GGA-PBE gives CdZnMoWO8 (P2) (remark: doubtful: it includes the strain energy of another functional's geometry) a mixing enthalpy with respect to P2 CdZnW$_2$O$_8$ and P2 CdZnMo$_2$O$_8$ of 3.257 meV atom⁻¹.